HSE06 predicts that Ca3MgO4 (Cmmm) has a calculated smallest valence-to-conduction band separation at the same k-point of 5.67 eV and a calculated band-gap energy (incl. SOC) of 5.60 eV.
HSE06 gives C₄H₆CuN₈ (P2₁/c) a calculated E_gap of 3.87 eV.
r²SCAN predicts that SnGaRh₂Sr (P4/nmm) has a density of states at the Fermi level of 0.45 per eV per atom.
r2SCAN+rVV10 gives C5H4CaN2O5 (P21/c) a number of electrons in occupied 2p states per C atom of 2.3, a normalized first moment of the occupied C 2p projected density of states about the VBM of -5.97 eV, a number of electrons in occupied 2p states per O atom of 4.8, a normalized first moment of the occupied O 2p projected density of states about the VBM of -3.66 eV, a number of electrons in occupied 2p states per N atom of 3.7 and a normalized first moment of the occupied N 2p projected density of states about the VBM of -5.09 eV.